According to r2SCAN + spin-orbit coupling, holes in ZnAs (space group Pbca) (remark: The undoped crystal's own electrons and holes change the coefficient by 10 μV/K or more up to 10¹⁸ per cm³ at 600 K and up to 10¹⁹ at 900 K, and the second set's often at heavier doping and lower temperature too. Those values hang on the gap, and on giving electrons and holes the same relaxation time. r2SCAN usually makes a gap too narrow. HSE06 gives these bands a gap of 0.90 eV) has a thermopower at 300 K for a doping level of 1e+18 cm⁻³ of 413 μV K⁻¹, a thermopower at 300 K for a doping level of 1e+19 cm⁻³ of 222 μV K⁻¹ and a thermopower at 300 K for a doping level of 1e+20 cm⁻³ of 77 μV K⁻¹.
According to r2SCAN + spin-orbit coupling, free holes in Ca₃SeO₆ (space group R3̄) has a thermopower at 300 K for a doping level of 1e+18 cm⁻³ of 755 μV K⁻¹, a thermopower at 300 K for a doping level of 1e+19 cm⁻³ of 556 μV K⁻¹, a thermopower at 300 K for a doping level of 1e+20 cm⁻³ of 359 μV K⁻¹ and a thermopower at 300 K for a doping level of 1e+21 cm⁻³ of 166 μV K⁻¹.
According to HSE06 + spin-orbit coupling, free holes in Pt₄SeS₃ (space group P4̄m2) has a thermopower at 300 K for a doping level of 1e+18 cm⁻³ of 473 μV K⁻¹, a thermopower at 300 K for a doping level of 1e+19 cm⁻³ of 282 μV K⁻¹, a thermopower at 300 K for a doping level of 1e+20 cm⁻³ of 144 μV K⁻¹ and a thermopower at 300 K for a doping level of 1e+21 cm⁻³ of 93 μV K⁻¹.
According to r2SCAN + spin-orbit coupling, free holes in AlIn₃P₄ (space group P4̄3m) has a thermopower at 300 K for a doping level of 1e+18 cm⁻³ of 569 μV K⁻¹, a thermopower at 300 K for a doping level of 1e+19 cm⁻³ of 373 μV K⁻¹, a thermopower at 300 K for a doping level of 1e+20 cm⁻³ of 191 μV K⁻¹ and a thermopower at 300 K for a doping level of 1e+21 cm⁻³ of 58 μV K⁻¹.